Computed values

| Compound | Space group | Case | Functional | Result | observed |
|---|---|---|---|---|---|
| Ca3SnSe4 | P4/mmm, no. 123 | biaxially strained by -2.4% in the (001) plane | DFT-HSE06 | calculated smallest direct gap 0.504 eV; energy relative to the unstrained cell 13.71 meV/atom; mean in-plane stress, positive in tension -3.664 GPa | - |
| Na2TeI6 | P-31m, no. 162 | keeping the Ag2TeI6 lattice | DD-RSH-CAM | calculated smallest direct gap 3.007 eV | - |
| MgSiO3 | Ibam, no. 72 | +3.38% shear deformation between [001] and [010] | GW (G₀W₀@r²SCAN) | calculated smallest direct gap 7.730 eV | unstrained MgSiO3 (enstatite, Pbca): band gap 8.8 eV (300 K, normal-incidence specular reflectance) |
| SrYScTe4 | P2/m, no. 10 | biaxially strained by +0.8% in the (001) plane | QSGW | calculated smallest direct gap 1.679 eV | - |